First-principles data

compound & symmetry & case & method & remark & result \\
\hline
Mn$_{4}$IrPt$_{3}$Sn$_{4}$ & #215 & - & PBEsol & - & density of electronic states g(E) within roughly 0.4 eV on either side of the Fermi level 0.678 states/eV per atom; spin polarization near E$_{F}$ -17.99 %; Hill shear modulus 29.75 GPa; Young's modulus (Voigt–Reuss–Hill average) 82.66 GPa; maximum zone-centre vibrational frequency of the computational cell 204.0 1/cm; maximum local spin moment 3.620 μ_B \\
HfNiAl & #189 & neutral Hf vacancy (V$_{Hf}$), calculated in a cell of 27 atoms & r2SCAN & - & mean radial shift ⟨Δr⟩ of the defect's first neighbours (negative if inward) -0.062 Å; maximum host-atom displacement Δr$_{max}$ 0.461 Å \\
RuIr$_{2}$Co$_{9}$ & #187 & - & HSE06 & doubtful: it includes the strain energy of another functional's geometry & formation enthalpy 0.0 eV atom⁻¹ \\
B$_{5}$P$_{2}$AsBiSb & #1 & - & PBEsol & - & B$_{0}$ 130 GPa \\